Mo((CH₃)₃CN)2(N(CH₃)₂)2* → Mo((CH₃)₃CN)2(CH₃NCH₂)(N(CH₃)₂)* + H* on Mo(110) with 4.6 CN/nm² preadsorbed, 1.75 nm² surface supercell by harmonic transition-state theory on rev-vdW-DF2 (remark: this method missed its lab check on clean surfaces' barriers; the layer rearranges into a higher form than its reference, and a lower one may exist; the surface itself rearranges) -> common logarithm of the rate constant of the back reaction in s⁻¹ per site, at 300 °C and unit coverages 3.1